compound; symmetry; method; remark; result
Cr2MgSe4; No. 227; DFT (r2SCAN); -; "TC 146 K; T_MFA 262 K; Weiss constant θ 262 K; spin-wave bandwidth 71 meV; spin-wave stiffness coefficient 60 meV Å²; exchange stiffness coefficient 0.94 pJ/m"
UScPb2S6; No. 14; DFT (r2SCAN); -; "hull distance 18 meV per atom; cohesive energy (E_coh) 4.64 eV atom⁻¹; density 6.08 g/cc; formation energy E_f calculated with spin–orbit coupling (SOC) -1.311 eV atom⁻¹"
Ag2Au3; P4/m; DFT (r2SCAN); -; volume per atom 17.4 A^3/atom
Ti3Pt4Si4; Immm; DFT (r2SCAN); -; "C11 281 GPa; C12 128 GPa; C13 147 GPa; C22 332 GPa; C23 130 GPa; C33 321 GPa"
Ni2Mn3WP6O24; No. 1; r2SCAN+U; -; "C45 -3.9 GPa; C46 4.3 GPa; C56 6.0 GPa"
Tl3Mg2F7; I4/mmm; r2SCAN shifted to the HSE06 gap; -; "RI at 589 nm (polarization ⊥ c) 1.87; index of refraction along c at a wavelength of 589 nm 1.85"
P2-CoNaO2; No. 194; r2SCAN+U shifted to the HSE06 gap; -; "direct absorption onset at α = 1 μm⁻¹ 4.16 eV; calculated offset of the absorption onset above the band gap 0.12 eV; direct absorption onset at α = 10 μm⁻¹ 4.44 eV; optical absorption coefficient for vertical transitions at a wavelength of 589 nm 0.00 per μm; ideal solar cell efficiency for a 0.5 μm thick absorber with direct absorption only 0.0 %"
AgS4; C2/m; r2SCAN+rVV10; -; "average QTAIM charge of Ag 0.52 e; average QTAIM charge of S -0.13 e"
Li3MnAsO6; C2; r2SCAN+U; -; net spin moment 0.00 μ_B/atom
Sn2CrF11; No. 45; r2SCAN+U shifted to the HSE06 gap; -; "static refractive index n(0) 1.56; electronic dielectric constant 2.45; optical constant n at 589 nm 1.58; long-wavelength Δn 0.020; double refraction for 589 nm light 0.021; reciprocal dispersive power 57"
MoNb2Se6; No. 12; r2SCAN+rVV10; -; "mean Nb Bader volume 13.0 Å3; mean Mo Bader volume 14.7 Å3; mean Se Bader volume 26.3 Å3"
Mo2MnCsO8; No. 12; r2SCAN+U; -; "principal component of the electric field gradient at the cesium site -5.34 ×10²¹ V/m²; EFG asymmetry parameter η at the Cs site 0.54; magnitude of CQ(Cs) 0.442 MHz; highest nuclear quadrupole resonance frequency of cesium 0.092 MHz; principal component of the electric field gradient at the manganese site -4.58 ×10²¹ V/m²; EFG asymmetry parameter η at the Mn site 0.08"
In3Zn2La2; No. 63; DFT (r2SCAN); -; DOS at the Fermi level 0.30 per eV per atom
Cs3H2I; No. 164; r2SCAN+rVV10 shifted to the HSE06 gap; -; "RI at 589 nm (polarization ⊥ c) 1.75; index of refraction along c at a wavelength of 589 nm 1.78"
Co4CuS8; No. 216; DFT (r2SCAN); metallic, and in good metals electrons carry most of the heat; "B/G ratio 3.02; longitudinal wave speed cL 5.25 km s⁻¹; transverse elastic wave velocity vt 2.51 km s⁻¹; average acoustic velocity 2.83 km s⁻¹; θ_Debye 335 K; κL,min 0.91 W/(m K)"
Cs3SbS4; No. 62; hybrid DFT (HSE06); -; "calculated minimum direct band gap 3.42 eV; calculated Eg (with SOC) 3.42 eV; calculated lowest direct bandgap including spin-orbit interaction 3.42 eV"
SrWMnP2; I-4m2; DFT (r2SCAN); -; "size of the spin moment per manganese atom with spin-orbit interaction included 3.12 Bohr magnetons; total spin magnetic moment with spin-orbit coupling 2.93 μB per formula unit"
RbOCN; No. 46; DFT (r2SCAN); -; "average QTAIM charge of Rb 0.89 e; average QTAIM charge of C 1.93 e; average QTAIM charge of O -1.32 e; average QTAIM charge of N -1.50 e"
Tm2NiAs2; P63/mmc; DFT (r2SCAN); -; "interband ε2 at 3 eV 10; interband ε2 at 5 eV 8.8"
GaCuRhMn; No. 216; DFT (r2SCAN); -; "wavelength at the reflectance minimum 620 nm; reflectance at the dip minimum 49 %"
GaPtRhHf; No. 119; DFT (r2SCAN); -; "ε′(633 nm) 8.4; optical dielectric constant (imaginary part, 633 nm) 27"
FrHPo; No. 38; r2SCAN+rVV10; -; "bare plasma frequency ωpl 3.72 eV; r.m.s. Fermi speed 6.30 ×10⁵ m/s; ρ0 × λ 40.8 ×10⁻¹⁶ Ω m²; lowest plasma frequency ωp 0.41 eV; maximum Drude plasma frequency 6.41 eV; ρ × λ (best axis) 14.9 ×10⁻¹⁶ Ω m²"
Pd3La2Si2; No. 12; DFT (r2SCAN); -; ρλ product along the least favorable axis 29.5 ×10⁻¹⁶ Ω m²
Co2Pd9Pt; P4/mmm; DFT (r2SCAN); -; "first-neighbor distance r(Co–Pd) 2.70 Å; NN Pd–Pd separation 2.71 Å; first-neighbor distance r(Pd–Pt) 2.73 Å"